Simulation summary

* SiH2Cl2 on Mo(111): rev-vdW-DF2 (remark: some starts fell apart, so it may be short-lived) ΔZPE of adsorption -0.06 eV, sum of net atomic Bader charges over the adsorbate -0.85 e, adsorption-induced work function shift Δφ for a surface area of 1.2 nm² per adsorbate 0.48 eV, wavenumber of the stiffest harmonic adsorbate mode 1384 cm-1
* NH3 adsorbed on Ru(0001): rev-vdW-DF2 ΔZPE of adsorption 0.1 eV, sum of net atomic Bader charges over the adsorbate 0.13 e, adsorption-induced work function shift Δφ for a surface area of 1.02 nm² per adsorbate -0.84 eV, wavenumber of the stiffest harmonic adsorbate mode 3427 cm-1
* SiCl2 adsorbed on Si-terminated C54-TiSi2(111): rev-vdW-DF2 ΔZPE of adsorption 0.04 eV, sum of net atomic Bader charges over the adsorbate -0.30 e, adsorption-induced work function shift Δφ for a surface area of 1.36 nm² per adsorbate 0.24 eV, wavenumber of the stiffest harmonic adsorbate mode 487 cm-1
* AlH2(CH2CHCH2) on the mixed aluminum/iridium-terminated IrAl (110) surface: rev-vdW-DF2 (remark: a bond is so stretched that an adsorbate may be little more than its pieces) ΔZPE of adsorption 0.04 eV, sum of net atomic Bader charges over the adsorbate 0.89 e, adsorption-induced work function shift Δφ for a surface area of 1.02 nm² per adsorbate -0.72 eV, wavenumber of the stiffest harmonic adsorbate mode 3135 cm-1